First-principles data

[HSE06] antimony atom replacing selenium in a free-standing 1T-SnSe2 monolayer (remark: depends on the cell's size; not checked against measurements): formation energy when neutral (from solid Sb and solid Se) = 1.62 eV
[rev-vdW-DF2] Nb_W+F_S complex, two substituents on neighbouring sites, in isolated free-standing monolayer 2H-WS2 (remark: not checked against measurements): formation energy when neutral (from bcc Nb, F2 gas, bcc W and α-S) = -2.32 eV
[r2SCAN+rVV10] Mo on W's site in free-standing monolayer WSe2 (2H) under 4% biaxial tension (remark: not checked against measurements): formation energy when neutral (from bcc Mo and bcc W) = -0.47 eV